PBEsol gives a nanosheet of HfZrSe4 (biaxial strain ε∥ = +3%) an ionization potential (IP) of 5.77 eV.
PBE gives a nanosheet of HfZrO3Te (uniaxial Δa/a0 = -1%, with a the shortest lattice vector) (remark: doubtful) an ionization potential (IP) of 5.16 eV.
rSCAN predicts that a sheet of CdO (remark: doubtful) has an ionization potential (IP) of 4.22 eV.
PBEsol gives a sheet of MoO3 an ionization potential (IP) of 8.49 eV.
HSE06@PBE predicts that a nanosheet of InGaSSe (uniaxial strain of +2.4% in the sheet plane, transverse to the shortest primitive vector) (remark: doubtful) has an ionization potential (IP) of 6.59 eV.
RPBE gives a nanosheet of CrSiTe3 an ionization potential (IP) of 4.79 eV.
PW91 gives a nanosheet of PbSe (biaxial strain ε∥ = +2%) an ionization potential (IP) of 4.74 eV.
LDA gives a sheet of As2Se3 an ionization potential (IP) of 4.98 eV.
PBE+rVV10L predicts that a sheet of In5GaSe6 (+3% biaxial strain in its plane) has an ionization potential (IP) of 5.79 eV.
PBEsol gives a nanosheet of SnBrI (in the unit cell of PbBrI) (remark: doubtful) an ionization potential (IP) of 6.06 eV.
PBEsol gives a nanosheet of GeS an ionization potential (IP) of 4.60 eV.
HSE06+D3(BJ) predicts that a nanosheet of AgP2BiTe6 (remark: doubtful) has an ionization potential (IP) of 5.76 eV.
LDA predicts that a nanosheet of BN has an ionization potential (IP) of 6.09 eV.
rSCAN gives a sheet of Mo2SSe3 (-0.75% biaxial strain in its plane) (remark: doubtful) an ionization potential (IP) of 5.88 eV.
LDA predicts that a nanosheet of Al2TeSe (in the unit cell of Ga2TeSe) (remark: doubtful) has an ionization potential (IP) of 5.68 eV.
rev-vdW-DF2 predicts that a sheet of BO2N (-1% uniaxial strain in its plane, at right angles to a shortest lattice vector) (remark: doubtful) has an ionization potential (IP) of 7.83 eV.
MS2 predicts that a nanosheet of TlGaSSe (remark: doubtful) has an ionization potential (IP) of 6.83 eV.
PBEsol predicts that a nanosheet of MoS2 (biaxial strain ε∥ = +1%) has an ionization potential (IP) of 5.97 eV.
BLYP predicts that a nanosheet of Sn2SSe3 has an ionization potential (IP) of 5.89 eV.
PBEsol predicts that a nanosheet of Sb2S3 (uniaxially strained by +4.8% along a shortest lattice vector, transverse dimensions unchanged) has an ionization potential (IP) of 5.86 eV.
HSEsol gives a nanosheet of Ga4Se3S (biaxial strain ε∥ = -0.5%) an ionization potential (IP) of 6.57 eV.
HSE06@PBE gives a nanosheet of W2Se3S (remark: doubtful) an ionization potential (IP) of 5.24 eV.
SCAN predicts that a nanosheet of MoSSe (biaxial strain ε∥ = -3%) has an ionization potential (IP) of 5.67 eV.
PBEsol gives a nanosheet of WMoSe4 an ionization potential (IP) of 5.13 eV.